Calculated properties

We ran DD-RSH-CAM with spin-orbit coupling on RbYO2 in #194 and found that its computed excess of the least direct gap over the band gap by DD-RSH-CAM is 0.06 eV.
When double perovskite Sr2NdTaO6 is calculated with r2SCAN (remark: without LO-TO splitting), the top optical phonon is 780 cm-1.
When Bi2HgTe4 in #166 is calculated with HSE06 with spin-orbit coupling, the band gap by HSE06 with spin-orbit coupling is 0.00 eV and the inversion energy by HSE06 (negative if inverted) is -0.15 eV.
When WRuB2 in #38 is calculated with LDA, the depth of absorption at 30.4 nm by TDDFT is 15.0 nm, the depth of absorption at 58.4 nm by TDDFT is 5.4 nm, the reflectance at 30.4 nm by TDDFT is 0.93 % and the reflectance at 58.4 nm by TDDFT is 31.4 %.
When TlSbS2 in #166 is calculated with PBE, the energy of formation is -0.3 eV/atom.
We ran r2SCAN on gruzdevite (Cu6Hg3Sb4S12) and found that its volume is 22 Å³/atom.
We ran r2SCAN on Au2ZnAl in Fm-3m and found that its spin polarisation of the current, negative for the minority spin is 0.0 %, its lowest plasma frequency of any direction is 9.02 eV, its highest plasma frequency of any direction is 9.02 eV, its resistivity times mean free path is 9.2 10⁻¹⁶ Ω m², its resistivity times mean free path, along the best axis is 9.2 10⁻¹⁶ Ω m² and its resistivity times mean free path, along the worst axis is 9.2 10⁻¹⁶ Ω m².
When ThOsPO in #129 is calculated with r2SCAN, the density is 11.94 g/cm³, the cohesive energy is 7.18 eV/atom and the states at Fermi level is 0.56 per eV per atom.
We ran r2SCAN on PdP2 in #15 and found that its electronic permittivity is 18.48, its lowest optical vibration at Γ is 121 cm⁻¹ and its highest vibration at Γ, with the longitudinal shift is 462 cm⁻¹.
When Li5InB4 in P2/m is calculated with r2SCAN, the volume is 13 Å³/atom.
When LaSiAsO6 in P312 is calculated with r2SCAN, the net moment is 0.0 μB/atom.
We ran DD-r2SCANH with spin-orbit coupling on SrMg2P2 in #164 and found that its computed band gap is 2.5 eV.
When Mg2Ni3Si Laves phase is calculated with r2SCAN, the lowest plasma frequency of any direction is 2.81 eV, the highest plasma frequency of any direction is 5.15 eV, the root-mean-square Fermi velocity is 4.37 10⁵ m/s, the resistivity times mean free path is 16.7 10⁻¹⁶ Ω m², the resistivity times mean free path, along the best axis is 9.5 10⁻¹⁶ Ω m² and the resistivity times mean free path, along the worst axis is 26.8 10⁻¹⁶ Ω m².
When MgCu2-type BaPt2 is calculated with r2SCAN, from the optical spectrum, the plasma energy of the free electrons is 3.37 eV.
We ran r2SCAN+rVV10 on delta-Pd2Al3 in P-3m1 and found that its volume is 16 Å³/atom.
We ran r2SCAN on NaVO3 in #7 and found that its net moment is 0.0 μB/atom.